Relaxed structures from a DFT study of these cases:
- H2 adsorbed on methylated amorphous SiO2 (a model of SiOCH), with 2.8 Si-CH3 and 1.4 OH per nm², carrying the product of O-H* + Mo(PhEt)2 → O-Mo(PhEt)(PhEt·H)*
- the reaction Mo(PhEt)(PhEt·H)* + H2 → MoH(PhEt)* + PhEt·H2 on methylated amorphous SiO2 (a model of SiOCH), with 2.8 Si-CH3 and 1.4 OH per nm², carrying the product of O-H* + Mo(PhEt)2 → O-Mo(PhEt)(PhEt·H)*
- the reaction Mo(PhEt)(PhEt·H)* + H2 → MoH(PhEt)(PhEt·H)* + H* (with that H on an atom that held the fragment) on methylated amorphous SiO2 (a model of SiOCH), with 2.8 Si-CH3 and 1.4 OH per nm², carrying the product of O-H* + Mo(PhEt)2 → O-Mo(PhEt)(PhEt·H)*
- the reaction Mo(PhEt)(PhEt·H)* + H2 → Mo(PhEt·H)(H2)* + PhEt (with the co-reactant's H-H bond parted) on methylated amorphous SiO2 (a model of SiOCH), with 2.8 Si-CH3 and 1.4 OH per nm², carrying the product of O-H* + Mo(PhEt)2 → O-Mo(PhEt)(PhEt·H)*

They can include metastable forms and reference structures, such as a clean host or a free molecule. Learned potentials proposed many of the starting structures, and made any amorphous part.

A slab (C20H40MoO56Si29), relaxed in r2SCAN+rVV10 with the first 34 atoms held:
146
Lattice="12.0481 0 0 -0.1842 12.0409 0 0 0 30" pbc="T T F"
H 6.495 8.504 6
H 1.397 2.37 6.221
H 5.891 4.253 6.189
H 11.44 11.547 6.236
O 0.269 11.59 6.618
O 0.771 2.226 6.933
O 8.161 3.645 7.092
H 10.634 4.226 7.212
Si 6.606 3.958 7.436
Si 6.571 8.685 7.449
Si 0.771 0.764 7.654
O 7.192 10.182 7.744
H 2.94 4.14 7.884
Si 9.444 3.98 8.027
O 5.941 2.668 8.148
O 7.549 7.546 8.092
O 5.076 8.57 8.086
O 2.237 0.405 8.21
O 6.488 5.182 8.481
O 9.145 0.083 8.704
O 11.695 0.874 8.784
O 9.067 5.368 8.81
O 3.884 10.753 8.875
O 9.703 2.679 8.951
Si 7.654 6.183 8.968
Si 7.948 10.878 9
Si 3.326 0.06 9.346
Si 10.2 1.178 9.301
Si 4.285 9.267 9.312
O 8.806 9.659 9.647
O 2.968 8.441 9.835
O 6.863 11.426 10.101
O 5.329 9.28 10.562
O 2.308 11.819 10.685
Si 3.015 4.296 9.33
O 3.016 5.892 9.457
O 4.474 1.163 9.664
Si 5.369 2.515 9.671
O 4.382 3.744 9.99
O 1.802 3.604 10.157
O 7.306 6.469 10.513
Si 2.853 7.019 10.571
O 6.538 2.636 10.809
O 10.32 1.083 10.905
Si 9.197 9.492 11.218
O 1.408 6.787 11.274
O 11.727 3.24 11.543
O 10.663 10.06 11.502
O 4.138 7.024 11.575
Si 1.295 3.309 11.67
O 9.023 7.973 11.721
Si 7.083 11.469 11.715
O 9.043 3.148 11.887
Si 7.679 7.094 11.946
Si 4.973 8.392 11.912
Si 10.467 2.313 11.95
Si 7.577 2.413 12.039
Si 2.008 0.296 12.129
O 7.923 0.848 12.052
O 8.155 10.343 12.101
O 1.985 1.932 12.22
O 0.316 11.853 12.344
O 6.411 7.961 12.516
O 1.667 4.574 12.65
Si 1.142 6.122 12.733
O 5.852 11.276 12.747
Si 11.42 10.639 12.809
O 3.981 9.229 12.871
O 7.997 5.957 13.024
O 2.749 11.598 13.24
O 11.671 6.151 13.313
O 0.28 9.378 13.271
O 10.768 1.818 13.439
O 7.054 2.754 13.539
O 1.91 7.168 13.731
H 9.219 3.876 13.764
Si 3.359 10.267 13.948
O 10.423 11.258 13.932
Si 1.122 8.485 14.321
Si 5.955 11.251 14.411
Si 10.354 0.731 14.588
O 9.156 4.285 14.638
Si 8.482 5.771 14.566
H 7.072 9.121 14.633
H 8.27 10.404 14.749
O 8.752 0.987 14.787
O 6.206 0.727 14.949
Si 7.379 1.851 14.899
Si 11.274 6.492 14.891
O 9.686 6.821 14.943
O 2.264 9.486 14.877
C 7.261 10.117 15.036
O 4.525 10.703 14.954
H 1.472 11.962 15.237
H 1.039 2.276 15.357
H 6.21 5.469 15.418
O 0.033 7.865 15.352
H 11.447 4.164 15.658
C 7.079 6.057 15.716
H 6.798 7.111 15.687
O 11.149 0.965 15.913
H 2.688 2.418 15.974
H 0.862 5.1 16.036
C 11.818 5.13 15.998
H 7.196 10.062 16.126
C 1.763 0.452 16.171
C 1.705 1.954 16.159
C 7.259 2.755 16.496
H 6.372 3.388 16.539
H 8.141 3.354 16.706
H 7.334 5.808 16.747
H 10.437 9.674 16.667
H 8.916 11.638 16.88
H 11.455 5.298 17.015
H 2.3 10.746 17.209
H 7.153 1.993 17.274
C 1.994 11.784 17.283
C 1.112 2.327 17.487
H 0.713 8.766 17.457
C 10.529 10.359 17.5
H 0.547 3.244 17.589
Mo 11.979 0.195 17.69
C 9.618 11.429 17.677
H 10.77 7.498 18.252
C 0.342 8.922 18.47
C 11.529 10.148 18.503
C 2.082 0.356 18.571
C 1.5 1.658 18.633
C 9.937 0.356 18.693
H 9.29 1.221 18.724
H 0.209 6.799 18.907
C 11.615 7.682 18.919
H 4.569 11.895 18.873
H 1.21 9.068 19.119
H 1.269 2.061 19.615
C 11.544 11.02 19.623
C 10.962 0.173 19.668
H 2.531 10.714 19.733
C 4.247 0.188 19.78
H 4.335 1.275 19.828
C 2.591 11.805 19.762
H 11.223 7.808 19.93
H 0.277 10.878 20.361
H 11.062 0.861 20.497
H 4.582 11.804 20.64
H 2.287 0.094 20.684

A slab (C20H42MoO56Si29), relaxed in r2SCAN+rVV10 with the first 34 atoms held:
148
Lattice="12.0481 0 0 -0.1842 12.0409 0 0 0 30" pbc="T T F"
H 6.495 8.504 6
H 1.397 2.37 6.221
H 5.891 4.253 6.189
H 11.44 11.547 6.236
O 0.269 11.59 6.618
O 0.771 2.226 6.933
O 8.161 3.645 7.092
H 10.634 4.226 7.212
Si 6.606 3.958 7.436
Si 6.571 8.685 7.449
Si 0.771 0.764 7.654
O 7.192 10.182 7.744
H 2.94 4.14 7.884
Si 9.444 3.98 8.027
O 5.941 2.668 8.148
O 7.549 7.546 8.092
O 5.076 8.57 8.086
O 2.237 0.405 8.21
O 6.488 5.182 8.481
O 9.145 0.083 8.704
O 11.695 0.874 8.784
O 9.067 5.368 8.81
O 3.884 10.753 8.875
O 9.703 2.679 8.951
Si 7.654 6.183 8.968
Si 7.948 10.878 9
Si 3.326 0.06 9.346
Si 10.2 1.178 9.301
Si 4.285 9.267 9.312
O 8.806 9.659 9.647
O 2.968 8.441 9.835
O 6.863 11.426 10.101
O 5.329 9.28 10.562
O 2.308 11.819 10.685
Si 3.014 4.295 9.329
O 3.02 5.891 9.453
O 4.474 1.163 9.663
Si 5.366 2.515 9.669
O 4.38 3.743 9.991
O 1.799 3.6 10.151
O 7.309 6.466 10.515
Si 2.853 7.017 10.567
O 6.538 2.635 10.801
O 10.319 1.084 10.905
Si 9.194 9.496 11.221
O 1.404 6.779 11.262
O 11.728 3.238 11.543
O 10.655 10.069 11.523
O 4.137 7.023 11.573
Si 1.296 3.305 11.664
O 9.024 7.976 11.72
Si 7.08 11.474 11.715
Si 10.461 2.319 11.946
O 9.039 3.156 11.872
Si 7.683 7.093 11.948
Si 4.975 8.388 11.91
Si 7.576 2.419 12.032
Si 2.007 0.293 12.131
O 7.921 0.852 12.056
O 8.147 10.344 12.103
O 1.985 1.928 12.215
O 0.316 11.852 12.357
O 6.412 7.956 12.516
O 1.676 4.569 12.642
Si 1.145 6.114 12.723
O 5.844 11.284 12.742
Si 11.409 10.649 12.832
O 3.989 9.23 12.869
O 8.01 5.961 13.027
O 2.749 11.595 13.241
O 11.679 6.13 13.317
O 0.261 9.386 13.308
O 10.743 1.833 13.44
O 7.047 2.771 13.525
O 1.915 7.167 13.708
H 9.22 3.872 13.791
Si 3.361 10.263 13.945
O 10.419 11.284 13.955
Si 1.127 8.472 14.323
Si 5.946 11.271 14.405
Si 10.331 0.76 14.603
Si 8.487 5.779 14.573
O 9.136 4.283 14.662
H 7.066 9.148 14.682
H 8.264 10.437 14.736
O 8.726 1.008 14.805
O 6.177 0.751 14.931
Si 7.351 1.874 14.893
Si 11.291 6.468 14.898
O 9.705 6.812 14.95
O 2.28 9.462 14.869
C 7.26 10.158 15.046
O 4.523 10.705 14.953
H 1.115 2.105 15.211
H 1.2 11.72 15.185
H 6.197 5.548 15.409
O 0.064 7.829 15.362
H 2.805 2.041 15.726
H 11.446 4.136 15.692
C 7.086 6.1 15.717
H 6.842 7.164 15.699
O 11.116 1.032 15.926
C 1.781 1.727 15.988
H 0.876 5.067 16.017
C 11.832 5.106 16.006
C 1.636 0.234 16.077
H 7.206 10.146 16.138
C 7.191 2.796 16.477
H 6.336 3.473 16.457
H 8.086 3.359 16.727
H 7.325 5.832 16.747
H 9.515 10.427 16.882
H 11.497 5.29 17.031
H 4.305 9.063 17.064
H 2.051 10.497 17.136
C 1.868 11.562 17.189
H 6.999 2.059 17.261
C 1.323 2.221 17.33
H 10.985 8.607 17.267
H 8.986 0.703 17.386
H 0.902 3.213 17.428
Mo 11.966 0.306 17.72
H 4.359 8.62 17.66
C 9.938 10.947 17.731
C 9.672 0.216 18.066
H 1.295 8.82 18.106
C 11.185 8.845 18.312
C 2.121 0.188 18.448
C 1.715 1.555 18.484
H 0.586 7.262 18.501
C 10.926 10.31 18.51
C 0.518 8.333 18.695
H 4.558 11.508 18.724
H 10.429 8.309 18.902
C 10.256 0.981 19.084
H 9.916 1.984 19.298
H 1.623 2.031 19.455
H 2.432 10.502 19.599
C 11.484 11.064 19.579
C 2.589 11.584 19.632
C 4.092 11.878 19.639
H 4.461 0.912 19.696
C 11.31 0.379 19.835
H 0.739 8.489 19.753
H 0.243 10.628 20.151
H 4.581 11.401 20.491
H 11.779 0.919 20.647
H 2.138 11.952 20.559

A slab (C20H42MoO56Si29), relaxed in r2SCAN+rVV10 with the first 34 atoms held:
148
Lattice="12.0481 0 0 -0.1842 12.0409 0 0 0 30" pbc="T T F"
H 6.495 8.504 6
H 1.397 2.37 6.221
H 5.891 4.253 6.189
H 11.44 11.547 6.236
O 0.269 11.59 6.618
O 0.771 2.226 6.933
O 8.161 3.645 7.092
H 10.634 4.226 7.212
Si 6.606 3.958 7.436
Si 6.571 8.685 7.449
Si 0.771 0.764 7.654
O 7.192 10.182 7.744
H 2.94 4.14 7.884
Si 9.444 3.98 8.027
O 5.941 2.668 8.148
O 7.549 7.546 8.092
O 5.076 8.57 8.086
O 2.237 0.405 8.21
O 6.488 5.182 8.481
O 9.145 0.083 8.704
O 11.695 0.874 8.784
O 9.067 5.368 8.81
O 3.884 10.753 8.875
O 9.703 2.679 8.951
Si 7.654 6.183 8.968
Si 7.948 10.878 9
Si 3.326 0.06 9.346
Si 10.2 1.178 9.301
Si 4.285 9.267 9.312
O 8.806 9.659 9.647
O 2.968 8.441 9.835
O 6.863 11.426 10.101
O 5.329 9.28 10.562
O 2.308 11.819 10.685
Si 3.014 4.295 9.33
O 3.015 5.892 9.456
O 4.474 1.163 9.664
Si 5.368 2.515 9.67
O 4.381 3.744 9.99
O 1.8 3.602 10.155
O 7.307 6.468 10.514
Si 2.853 7.019 10.57
O 6.538 2.638 10.807
O 10.319 1.082 10.905
Si 9.198 9.492 11.218
O 1.407 6.786 11.272
O 11.727 3.239 11.544
O 10.663 10.061 11.504
O 4.139 7.023 11.573
Si 1.294 3.307 11.668
O 9.024 7.974 11.721
Si 7.083 11.469 11.715
O 9.042 3.148 11.887
Si 7.681 7.094 11.947
Si 4.974 8.39 11.911
Si 10.466 2.313 11.951
Si 7.575 2.414 12.038
Si 2.01 0.296 12.13
O 7.921 0.849 12.05
O 8.156 10.344 12.101
O 1.985 1.931 12.219
O 0.319 11.85 12.349
O 6.412 7.96 12.516
O 1.668 4.572 12.648
Si 1.142 6.119 12.731
O 5.853 11.273 12.749
Si 11.419 10.638 12.813
O 3.982 9.228 12.869
O 8.001 5.959 13.025
O 2.754 11.598 13.239
O 11.672 6.146 13.314
O 0.277 9.376 13.276
O 10.766 1.817 13.439
O 7.048 2.756 13.536
O 1.912 7.165 13.727
H 9.218 3.874 13.762
Si 3.36 10.265 13.945
O 10.424 11.26 13.936
Si 1.123 8.48 14.321
Si 5.956 11.251 14.413
Si 10.346 0.733 14.589
O 9.155 4.281 14.637
Si 8.484 5.769 14.568
H 7.071 9.123 14.65
O 8.742 0.984 14.777
H 8.27 10.406 14.755
O 6.197 0.729 14.947
Si 7.372 1.851 14.896
Si 11.279 6.484 14.894
O 9.69 6.814 14.949
O 2.268 9.479 14.872
C 7.261 10.122 15.045
O 4.525 10.697 14.954
H 1.37 11.872 15.204
H 1.057 2.215 15.313
H 6.21 5.47 15.42
O 0.038 7.857 15.353
H 11.446 4.155 15.667
C 7.081 6.056 15.718
H 6.802 7.111 15.691
O 11.126 0.977 15.921
H 2.725 2.284 15.889
H 0.872 5.085 16.017
C 11.828 5.121 15.997
C 1.713 0.366 16.129
C 1.725 1.868 16.102
H 7.197 10.075 16.136
C 7.258 2.752 16.495
H 6.371 3.384 16.543
H 8.14 3.351 16.703
H 7.336 5.805 16.749
H 10.318 9.713 16.712
H 8.871 11.732 16.932
H 11.483 5.295 17.019
H 4.312 9.024 17.055
H 2.211 10.64 17.164
C 1.948 11.689 17.236
H 7.155 1.989 17.272
C 1.183 2.28 17.44
H 0.661 3.221 17.547
H 0.575 8.728 17.479
C 10.449 10.403 17.536
H 4.376 8.57 17.641
Mo 11.967 0.193 17.686
C 9.578 11.504 17.72
H 10.599 7.533 18.287
C 2.094 0.276 18.518
C 0.219 8.904 18.495
C 11.455 10.164 18.527
C 1.568 1.602 18.582
C 9.948 0.434 18.725
H 4.557 11.684 18.739
H 9.333 1.322 18.758
H 0.011 6.794 18.961
C 11.447 7.698 18.956
H 1.097 9.019 19.136
H 1.375 2.021 19.565
C 11.524 11.047 19.637
C 4.284 0.01 19.66
C 10.985 0.228 19.683
H 4.43 1.091 19.696
H 2.493 10.616 19.678
C 2.608 11.703 19.694
H 11.054 7.851 19.963
H 0.264 10.884 20.361
H 11.127 0.921 20.501
H 4.625 11.605 20.506
H 2.351 0.024 20.628

A slab (C20H40MoO56Si29), relaxed in r2SCAN+rVV10 with the first 34 atoms held:
146
Lattice="12.0481 0 0 -0.1842 12.0409 0 0 0 30" pbc="T T F"
H 6.495 8.504 6
H 1.397 2.37 6.221
H 5.891 4.253 6.189
H 11.44 11.547 6.236
O 0.269 11.59 6.618
O 0.771 2.226 6.933
O 8.161 3.645 7.092
H 10.634 4.226 7.212
Si 6.606 3.958 7.436
Si 6.571 8.685 7.449
Si 0.771 0.764 7.654
O 7.192 10.182 7.744
H 2.94 4.14 7.884
Si 9.444 3.98 8.027
O 5.941 2.668 8.148
O 7.549 7.546 8.092
O 5.076 8.57 8.086
O 2.237 0.405 8.21
O 6.488 5.182 8.481
O 9.145 0.083 8.704
O 11.695 0.874 8.784
O 9.067 5.368 8.81
O 3.884 10.753 8.875
O 9.703 2.679 8.951
Si 7.654 6.183 8.968
Si 7.948 10.878 9
Si 3.326 0.06 9.346
Si 10.2 1.178 9.301
Si 4.285 9.267 9.312
O 8.806 9.659 9.647
O 2.968 8.441 9.835
O 6.863 11.426 10.101
O 5.329 9.28 10.562
O 2.308 11.819 10.685
Si 3.014 4.296 9.33
O 3.016 5.892 9.457
O 4.474 1.163 9.664
Si 5.368 2.515 9.671
O 4.382 3.744 9.99
O 1.801 3.604 10.157
O 7.306 6.469 10.513
Si 2.853 7.019 10.571
O 6.538 2.637 10.809
O 10.32 1.083 10.905
Si 9.198 9.492 11.218
O 1.409 6.787 11.274
O 11.728 3.239 11.545
O 10.663 10.062 11.501
O 4.139 7.024 11.574
Si 1.295 3.309 11.67
O 9.024 7.973 11.721
Si 7.084 11.469 11.715
O 9.044 3.148 11.888
Si 7.68 7.095 11.946
Si 4.973 8.391 11.912
Si 10.467 2.312 11.951
Si 7.577 2.414 12.039
Si 2.01 0.297 12.13
O 7.923 0.848 12.052
O 8.156 10.344 12.101
O 1.986 1.932 12.22
O 0.318 11.854 12.346
O 6.412 7.961 12.516
O 1.667 4.574 12.651
Si 1.142 6.122 12.734
O 5.853 11.275 12.748
Si 11.421 10.64 12.808
O 3.982 9.228 12.871
O 7.998 5.957 13.023
O 2.753 11.598 13.238
O 11.67 6.151 13.314
O 0.282 9.378 13.268
O 10.767 1.816 13.439
O 7.054 2.754 13.539
O 1.91 7.167 13.732
H 9.219 3.876 13.762
Si 3.361 10.267 13.948
O 10.425 11.257 13.933
Si 1.122 8.486 14.319
Si 5.956 11.251 14.412
Si 10.353 0.73 14.589
O 9.158 4.285 14.636
Si 8.483 5.771 14.565
H 7.073 9.122 14.639
O 8.749 0.984 14.785
H 8.271 10.405 14.75
O 6.204 0.727 14.949
Si 7.378 1.85 14.899
Si 11.274 6.494 14.891
O 9.685 6.822 14.943
O 2.265 9.485 14.875
C 7.262 10.119 15.039
O 4.526 10.701 14.954
H 1.443 11.947 15.213
H 1.033 2.268 15.326
O 0.032 7.868 15.35
H 6.211 5.464 15.417
H 11.438 4.17 15.672
C 7.079 6.054 15.715
H 6.795 7.108 15.685
O 11.142 0.966 15.917
H 2.691 2.401 15.918
H 0.864 5.098 16.023
C 11.82 5.136 16.001
C 1.754 0.443 16.141
C 1.707 1.945 16.12
H 7.199 10.068 16.129
C 7.262 2.753 16.496
H 6.374 3.384 16.544
H 8.143 3.354 16.703
H 7.334 5.806 16.746
H 10.441 9.677 16.688
H 8.924 11.644 16.911
H 11.473 5.315 17.021
H 2.305 10.74 17.177
H 7.161 1.991 17.274
C 2.003 11.779 17.25
H 0.71 8.763 17.448
C 1.137 2.329 17.455
C 10.543 10.366 17.517
H 0.577 3.249 17.561
Mo 11.998 0.2 17.683
C 9.636 11.437 17.701
H 10.789 7.507 18.317
C 2.114 0.359 18.535
C 0.368 8.931 18.47
C 11.556 10.158 18.509
C 1.537 1.663 18.598
C 9.968 0.368 18.712
H 9.322 1.233 18.747
H 4.601 11.872 18.789
H 0.247 6.814 18.935
C 11.654 7.698 18.955
H 1.253 9.085 19.093
H 1.322 2.073 19.581
C 11.586 11.035 19.625
C 4.3 0.183 19.701
C 11.005 0.189 19.674
H 4.4 1.269 19.732
H 2.569 10.724 19.703
C 2.64 11.814 19.718
H 11.292 7.835 19.977
H 0.329 10.897 20.353
H 11.116 0.88 20.499
H 2.358 0.118 20.646
H 4.649 11.806 20.557

A slab (C20H40MoO56Si29), relaxed in r2SCAN+rVV10 with the first 34 atoms held:
146
Lattice="12.0481 0 0 -0.1842 12.0409 0 0 0 30" pbc="T T F"
H 6.495 8.504 6
H 1.397 2.37 6.221
H 5.891 4.253 6.189
H 11.44 11.547 6.236
O 0.269 11.59 6.618
O 0.771 2.226 6.933
O 8.161 3.645 7.092
H 10.634 4.226 7.212
Si 6.606 3.958 7.436
Si 6.571 8.685 7.449
Si 0.771 0.764 7.654
O 7.192 10.182 7.744
H 2.94 4.14 7.884
Si 9.444 3.98 8.027
O 5.941 2.668 8.148
O 7.549 7.546 8.092
O 5.076 8.57 8.086
O 2.237 0.405 8.21
O 6.488 5.182 8.481
O 9.145 0.083 8.704
O 11.695 0.874 8.784
O 9.067 5.368 8.81
O 3.884 10.753 8.875
O 9.703 2.679 8.951
Si 7.654 6.183 8.968
Si 7.948 10.878 9
Si 3.326 0.06 9.346
Si 10.2 1.178 9.301
Si 4.285 9.267 9.312
O 8.806 9.659 9.647
O 2.968 8.441 9.835
O 6.863 11.426 10.101
O 5.329 9.28 10.562
O 2.308 11.819 10.685
Si 3.014 4.296 9.33
O 3.016 5.892 9.457
O 4.474 1.163 9.664
Si 5.368 2.516 9.67
O 4.381 3.744 9.99
O 1.801 3.601 10.154
O 7.307 6.468 10.514
Si 2.853 7.019 10.57
O 6.539 2.64 10.805
O 10.319 1.082 10.905
Si 9.198 9.493 11.218
O 1.407 6.785 11.271
O 11.727 3.238 11.541
O 10.664 10.06 11.505
O 4.138 7.024 11.574
Si 1.295 3.306 11.667
O 9.023 7.974 11.721
Si 7.084 11.47 11.715
Si 10.467 2.313 11.949
O 9.043 3.15 11.886
Si 7.68 7.095 11.947
Si 4.973 8.391 11.912
O 7.92 0.851 12.049
Si 7.576 2.417 12.036
Si 2.01 0.294 12.131
O 8.157 10.346 12.101
O 1.985 1.93 12.219
O 0.318 11.851 12.347
O 6.411 7.96 12.516
O 1.668 4.571 12.647
Si 1.141 6.117 12.73
O 5.853 11.276 12.749
Si 11.42 10.639 12.812
O 3.983 9.23 12.869
O 8 5.959 13.025
O 2.749 11.597 13.243
O 11.671 6.144 13.314
O 0.279 9.378 13.278
O 10.767 1.819 13.438
O 7.048 2.76 13.533
O 1.911 7.162 13.726
H 9.221 3.875 13.759
Si 3.361 10.265 13.95
O 10.425 11.262 13.936
Si 1.124 8.478 14.32
Si 5.954 11.255 14.413
Si 10.344 0.735 14.586
O 9.158 4.281 14.634
Si 8.485 5.768 14.566
H 7.074 9.129 14.657
H 8.272 10.415 14.748
O 8.74 0.986 14.771
O 6.195 0.734 14.945
Si 7.371 1.855 14.893
Si 11.278 6.484 14.894
O 9.69 6.814 14.949
O 2.271 9.473 14.874
C 7.265 10.131 15.045
O 4.526 10.7 14.955
H 1.334 11.793 15.232
H 1.082 2.151 15.29
H 6.214 5.463 15.422
O 0.039 7.856 15.353
H 11.449 4.155 15.673
C 7.082 6.052 15.717
H 6.799 7.107 15.685
O 11.12 0.983 15.92
H 2.753 2.184 15.863
H 0.875 5.089 16.015
C 11.83 5.123 15.999
C 1.687 0.302 16.146
C 1.742 1.802 16.086
H 7.207 10.091 16.136
C 7.261 2.753 16.493
H 6.374 3.384 16.547
H 8.144 3.353 16.698
H 7.339 5.806 16.748
H 10.207 9.768 16.74
H 11.489 5.299 17.022
H 8.82 11.83 16.955
H 2.143 10.581 17.216
H 7.163 1.989 17.269
C 1.902 11.637 17.268
C 1.216 2.26 17.415
H 0.723 3.219 17.5
H 0.415 8.706 17.503
C 10.36 10.457 17.561
Mo 11.932 0.202 17.696
C 9.522 11.585 17.743
H 10.418 7.581 18.351
C 2.055 0.249 18.538
C 0.081 8.904 18.522
C 1.569 1.592 18.571
C 11.36 10.189 18.551
C 9.926 0.514 18.741
H 9.338 1.419 18.772
H 4.509 11.622 18.817
H 11.861 6.807 19.02
C 11.277 7.729 19.008
H 0.971 8.997 19.15
H 1.381 2.036 19.544
C 10.961 0.28 19.695
H 4.383 1.053 19.736
H 2.412 10.601 19.736
C 11.459 11.075 19.655
C 2.543 11.686 19.734
C 4.039 12.014 19.721
H 10.899 7.907 20.018
H 0.195 10.89 20.379
H 11.128 0.973 20.509
H 4.543 11.581 20.586
H 2.276 0.03 20.654

A slab (C12H32MoO56Si29), relaxed in r2SCAN+rVV10 with the first 34 atoms held:
130
Lattice="12.0481 0 0 -0.1842 12.0409 0 0 0 30" pbc="T T F"
H 6.495 8.504 6
H 1.397 2.37 6.221
H 5.891 4.253 6.189
H 11.44 11.547 6.236
O 0.269 11.59 6.618
O 0.771 2.226 6.933
O 8.161 3.645 7.092
H 10.634 4.226 7.212
Si 6.606 3.958 7.436
Si 6.571 8.685 7.449
Si 0.771 0.764 7.654
O 7.192 10.182 7.744
H 2.94 4.14 7.884
Si 9.444 3.98 8.027
O 5.941 2.668 8.148
O 7.549 7.546 8.092
O 5.076 8.57 8.086
O 2.237 0.405 8.21
O 6.488 5.182 8.481
O 9.145 0.083 8.704
O 11.695 0.874 8.784
O 9.067 5.368 8.81
O 3.884 10.753 8.875
O 9.703 2.679 8.951
Si 7.654 6.183 8.968
Si 7.948 10.878 9
Si 3.326 0.06 9.346
Si 10.2 1.178 9.301
Si 4.285 9.267 9.312
O 8.806 9.659 9.647
O 2.968 8.441 9.835
O 6.863 11.426 10.101
O 5.329 9.28 10.562
O 2.308 11.819 10.685
Si 3.013 4.298 9.331
O 3.002 5.893 9.465
O 4.471 1.166 9.661
Si 5.364 2.516 9.668
O 4.384 3.749 9.988
O 1.805 3.596 10.157
O 7.305 6.465 10.514
Si 2.847 7.023 10.58
O 6.533 2.628 10.808
O 10.32 1.088 10.904
Si 9.203 9.485 11.216
O 1.407 6.791 11.293
O 11.728 3.255 11.538
O 10.677 10.035 11.501
O 4.139 7.024 11.575
Si 1.299 3.311 11.671
O 9.02 7.969 11.719
Si 7.092 11.469 11.713
Si 10.46 2.338 11.923
O 9.034 3.161 11.861
Si 7.676 7.091 11.949
Si 4.972 8.393 11.913
Si 7.575 2.417 12.035
Si 2.007 0.291 12.136
O 7.929 0.85 12.066
O 8.173 10.353 12.097
O 1.974 1.928 12.224
O 0.312 11.843 12.337
O 6.411 7.962 12.517
O 1.675 4.573 12.652
O 5.859 11.266 12.737
Si 1.146 6.122 12.755
Si 11.43 10.622 12.806
O 3.979 9.236 12.863
O 7.998 5.953 13.024
O 2.749 11.6 13.247
O 0.276 9.375 13.309
O 10.741 1.837 13.418
O 11.682 6.129 13.352
O 7.064 2.767 13.535
O 1.914 7.166 13.749
H 9.223 3.886 13.773
O 10.395 11.265 13.896
Si 3.355 10.263 13.951
Si 1.128 8.481 14.36
Si 5.964 11.248 14.4
Si 10.303 0.722 14.508
O 9.153 4.286 14.649
Si 8.483 5.777 14.57
H 7.073 9.126 14.705
H 8.283 10.401 14.721
O 8.755 1.023 14.842
O 6.203 0.733 14.917
Si 7.355 1.872 14.906
Si 11.276 6.495 14.926
O 9.686 6.824 14.94
O 2.289 9.468 14.886
O 4.536 10.701 14.941
C 7.279 10.142 15.046
H 3.295 1.351 15.297
H 6.209 5.465 15.418
O 0.044 7.856 15.385
H 1.248 11.824 15.611
H 11.484 4.163 15.702
C 7.073 6.063 15.712
H 6.783 7.115 15.668
O 11.18 0.937 15.843
H 2.462 3.552 16.127
C 11.79 5.144 16.065
H 7.247 10.152 16.138
H 0.828 5.164 16.179
C 2.886 1.463 16.295
C 7.185 2.778 16.491
H 6.263 3.36 16.517
H 8.027 3.429 16.705
H 7.323 5.831 16.747
Mo 0.777 0.811 16.757
H 3.308 11.476 16.833
C 2.731 2.833 16.903
H 11.354 5.296 17.055
C 3.023 0.349 17.172
H 7.115 2.022 17.277
H 3.628 3.221 17.413
H 0.309 11.432 17.588
C 1.543 2.576 17.803
H 0.823 3.365 18
C 2.395 0.361 18.428
C 1.586 1.488 18.731
H 2.431 10.326 18.812
C 2.349 11.255 19.381
H 0.963 1.465 19.618
H 4.487 11.476 19.679
H 1.445 11.179 19.991
C 3.575 11.43 20.277
H 3.693 0.313 20.856
H 3.669 10.597 20.976
